Computed values

| compound | space group | method | formation energy per atom [eV atom⁻¹] |
|---|---|---|---|
| NaIBr₆ | R3̄, No. 148 | vdW-DF-C09 | -0.95 |